Calculated properties

D011 nickel trialuminide by rev-vdW-DF2 -> ω_max (no LO–TO splitting) 401 cm⁻¹, zero-point energy 0.043 eV/atom, S_vib at 298 K per mole of formula units 101.3 J/(mol K)
a-InGaZnO4 (low density, 5.24 g/cc), O atom (bonded to 2 In, 1 Ga and 1 Zn; 2.70 Å from the defect) at an O vacancy holding two H (charge 0; as two H on metals; the missing O was bonded to 2 In and 1 Ga; nearest metals Ga at 1.8 Å, In at 2.3 Å, In at 2.4 Å, Ga at 3.2 Å and Ga at 3.4 Å) by r2SCAN (remark: such values missed their lab check; a learned potential made the glass) -> ¹⁷O quadrupole coupling constant (C_Q) 2.60 MHz, quadrupolar asymmetry parameter ηQ 0.12